DFT results

With rev-vdW-DF2, we obtain for MoHCp(CO)3 adsorbed on Mo(110) (remark: some starts fell apart, so it may be short-lived) an adsorption zero-point energy difference, adsorbed minus free state of -0.08 eV, a q_ads (Bader) of -2.77 e, an adsorption-induced work function shift Δφ for a surface area of 1.75 nm² per adsorbate of -0.54 eV and an upper end of the adsorbate's harmonic vibrational spectrum of 3159 cm⁻¹.
Calculations on adsorbed AlH3(N(CH3)3) on Rh(111) with rev-vdW-DF2 yield an adsorption zero-point energy difference, adsorbed minus free state of 0.02 eV, a q_ads (Bader) of 1.17 e, an adsorption-induced work function shift Δφ for a surface area of 1.01 nm² per adsorbate of -2.50 eV and an upper end of the adsorbate's harmonic vibrational spectrum of 3044 cm⁻¹.
With rev-vdW-DF2, we obtain for HCHO on the silicon-terminated IrSi(011) surface, Miller index referred to axes b < a < c an adsorption zero-point energy difference, adsorbed minus free state of 0.11 eV, a q_ads (Bader) of -0.90 e, an adsorption-induced work function shift Δφ for a surface area of 1.57 nm² per adsorbate of 0.09 eV and an upper end of the adsorbate's harmonic vibrational spectrum of 2980 cm⁻¹.
Calculations on CH3CH2CH2CH3 adsorbed on the Al/Rh-terminated RhAl(110) surface with rev-vdW-DF2 yield an adsorption zero-point energy difference, adsorbed minus free state of -0.04 eV, a q_ads (Bader) of 0.00 e, an adsorption-induced work function shift Δφ for a surface area of 1.01 nm² per adsorbate of -0.58 eV and an upper end of the adsorbate's harmonic vibrational spectrum of 3013 cm⁻¹.
With rev-vdW-DF2, we obtain for Al(C2H5)2Cl adsorbed on the Al/Co-terminated CoAl(110) surface an adsorption zero-point energy difference, adsorbed minus free state of -0.04 eV, a q_ads (Bader) of -0.02 e, an adsorption-induced work function shift Δφ for a surface area of 0.91 nm² per adsorbate of -0.18 eV and an upper end of the adsorbate's harmonic vibrational spectrum of 2980 cm⁻¹.
With rev-vdW-DF2, we obtain for SiH3CH3 adsorbed on the Si-terminated CoSi2(111) surface an adsorption zero-point energy difference, adsorbed minus free state of 0.02 eV, a q_ads (Bader) of -0.03 e, an adsorption-induced work function shift Δφ for a surface area of 1.12 nm² per adsorbate of -0.05 eV and an upper end of the adsorbate's harmonic vibrational spectrum of 3022 cm⁻¹.
With rev-vdW-DF2, we obtain for SiCl3CH3 on the silicon-terminated PtSi(011) surface, Miller index referred to axes b < a < c an adsorption zero-point energy difference, adsorbed minus free state of 0.01 eV, a q_ads (Bader) of -0.04 e, an adsorption-induced work function shift Δφ for a surface area of 1.58 nm² per adsorbate of 0.06 eV and an upper end of the adsorbate's harmonic vibrational spectrum of 3032 cm⁻¹.
Calculations on CH3CH2CH2CH3 adsorbed on the Al/Ni-terminated NiAl(110) surface with rev-vdW-DF2 yield an adsorption zero-point energy difference, adsorbed minus free state of 0 eV, a q_ads (Bader) of -0.07 e, an adsorption-induced work function shift Δφ for a surface area of 0.94 nm² per adsorbate of -0.18 eV and an upper end of the adsorbate's harmonic vibrational spectrum of 2997 cm⁻¹.
With rev-vdW-DF2, we obtain for CH3CH2NHCH3 on Ru(0001) an adsorption zero-point energy difference, adsorbed minus free state of 0.04 eV, a q_ads (Bader) of 0.10 e, an adsorption-induced work function shift Δφ for a surface area of 1.02 nm² per adsorbate of -1.17 eV and an upper end of the adsorbate's harmonic vibrational spectrum of 3257 cm⁻¹.
With rev-vdW-DF2, we obtain for CH2NCCH adsorbed on Ni/Si-terminated NiSi(111) an adsorption zero-point energy difference, adsorbed minus free state of 0.09 eV, a q_ads (Bader) of -2.58 e, an adsorption-induced work function shift Δφ for a surface area of 1.16 nm² per adsorbate of -0.32 eV and an upper end of the adsorbate's harmonic vibrational spectrum of 3006 cm⁻¹.
With rev-vdW-DF2, we obtain for SiH3Br adsorbed on W(110) (remark: some starts fell apart, so it may be short-lived) an adsorption zero-point energy difference, adsorbed minus free state of -0.05 eV, a q_ads (Bader) of -0.70 e, an adsorption-induced work function shift Δφ for a surface area of 1.14 nm² per adsorbate of 0.03 eV and an upper end of the adsorbate's harmonic vibrational spectrum of 1610 cm⁻¹.
With rev-vdW-DF2, we obtain for SiHCl3 on the Si-terminated (021) facet of TiSi2 in the C49 structure (axis convention a < c < b) an adsorption zero-point energy difference, adsorbed minus free state of 0.02 eV, a q_ads (Bader) of -0.05 e, an adsorption-induced work function shift Δφ for a surface area of 1.36 nm² per adsorbate of -0.25 eV and an upper end of the adsorbate's harmonic vibrational spectrum of 2235 cm⁻¹.